Simulation summary

We ran HSE06-D3(BJ)//r2SCAN+rVV10 with a CCSD(T) cluster correction on the etch step (*O)3Si(NH2) + H2O(g) → (*O)3Si(OH) + NH3(g) (H2O replacing NH2) on α-cristobalite SiO₂(101) surface with 4.9 NH₂ groups per nm² (1.63 nm² surface cell) (remark: not checked against measurements; the surface is metastable, as it has a lower form) and found that its adsorption energy before reaction (negative if bound) is -0.50 eV, its reaction energy (from the separated reactants to the separated products) is -0.35 eV and its reaction energy (from the separated reactants to the adsorbed products, before desorption) is -0.61 eV.